Task: estimate the r2SCAN+rVV10 result for a surface Rh atom (bonded to 9 Rh, and to N of the adsorbate; 0.1 Å above the adsorbate-free surface's top heavy atom; one of 2 alike) beside intact adsorbed N2H4 on bare Rh(111) (coverage 1.01 per nm²).
Answer: shortest bond length Rh-Rh 2.67 Å, longest bond length Rh-Rh 2.72 Å and bond length Rh-N (to the adsorbate) 2.13 Å